| compound | symmetry | case | method | remark | result |
|---|---|---|---|---|---|
| Ru (ruthenium) | P63/mmc | free-standing (10-10) nanofilm (thickness 1.17 nm), 10 atomic layers, both faces Ru-terminated and cut 0.78 Å above the next layer, with 8.7 N atoms/nm² adsorbed in an ordered layer on the top face | PBEsol on rescaled r2SCAN geometries | this method missed its lab check on elements' work functions | work function Φ averaged over both faces 5.32 eV |
| atomic iodine on Al-terminated gamma-TiAl(110) | - | 1.37 nm² cell | rev-vdW-DF2 | - | work function at a coverage of 0.7 per nm² 4.48 eV; mean Bader charge per adsorbate at 0.7 per nm² -0.71 e; work function at a coverage of 2.2 per nm² 4.70 eV; mean Bader charge per adsorbate at 2.2 per nm² -0.70 e; work function at a coverage of 3.7 per nm² 4.71 eV; mean Bader charge per adsorbate at 3.7 per nm² -0.69 e |
| TiN(100) slab, initially bare, with O surface coverage of 8.4 atoms per square nanometre | - | 0.71 nm² cell | r2SCAN+rVV10 | a rebuilt layer, which a real surface needn't reach; the slab may be too thin | φ 5.39 eV; work function change upon surface modification 2.59 eV |
| COD overlayer on Ir(211) | - | 1.82 nm² cell, cod: 1,5-cyclooctadiene | rev-vdW-DF2 | a forced packing, past saturation | work function at a coverage of 3.8 per nm² 4.06 eV; mean Bader charge per adsorbate at 3.8 per nm² -0.16 e |
| CH3O adlayer on the Ni-terminated δ-Ni2Si(100) surface (lattice parameters b < a < c) | - | 1.05 nm² cell | rev-vdW-DF2 | the surface itself rearranges | work function at a coverage of 8.6 per nm² 3.18 eV; mean Bader charge per adsorbate at 8.6 per nm² -0.73 e; work function at a coverage of 9.6 per nm² 3.22 eV; mean Bader charge per adsorbate at 9.6 per nm² -0.73 e |
| an adlayer of atomic N on Si-terminated C54-TiSi2(111) | - | 1.36 nm² cell | rev-vdW-DF2 | the surface itself rearranges | work function at a coverage of 17.6 per nm² 5.47 eV; mean Bader charge per adsorbate at 17.6 per nm² -1.99 e; work function at a coverage of 20.6 per nm² 5.51 eV; mean Bader charge per adsorbate at 20.6 per nm² -2.03 e |
| pseudomorphic Nb on Mg(0001) | - | 3 monolayers | r2SCAN+rVV10 | - | work function (WF) 4.15 eV; minimum first-layer–substrate Mg distance 3.05 angstrom; absolute Hirshfeld spin moment per atom of the top layer 0.70 μ_B; d-band centre of the outermost atomic layer, referenced to the Fermi energy 0.87 eV |
| single Ti atom on freestanding pristine monolayer 1H-NbS2 | - | where it lands, in a periodic sheet of 48 atoms | rev-vdW-DF2 | - | work function of the atom-bearing side 5.42 eV |
| RuAl (ruthenium aluminide) | Pm-3m | free-standing (100) nanofilm (thickness 1.04 nm), 7 atomic layers, both faces Al-terminated, with 5.6 F atoms/nm² adsorbed in an ordered layer on the top face | PBEsol on rescaled r2SCAN geometries | this method missed its lab check on elements' work functions | work function Φ averaged over both faces 4.69 eV |
| S adsorbed on clean Mo(110), coverage 3.6 nm⁻² | - | 0.84 nm² cell | RPBE//r2SCAN+rVV10 | r2SCAN+rVV10 missed its lab check on level shifts | φ 4.70 eV; work function change upon surface modification 0.32 eV |
| NbAs (niobium arsenide) | I41md | free-standing (001) nanofilm (thickness 0.59 nm), 4 atomic layers, unlike faces with the top one Nb-terminated, with 8.3 F atoms/nm² adsorbed in an ordered layer on the top face | r2SCAN | this method missed its lab check on elements' work functions; magnetic here, unlike the bulk, perhaps spuriously | work function Φ averaged over both faces 5.51 eV |
| OH adlayer on the Al/Co-terminated CoAl(110) surface | - | 0.91 nm² cell | rev-vdW-DF2 | - | work function at a coverage of 1.1 per nm² 4.49 eV; mean Bader charge per adsorbate at 1.1 per nm² -0.75 e; work function at a coverage of 4.4 per nm² 3.26 eV; mean Bader charge per adsorbate at 4.4 per nm² -0.86 e |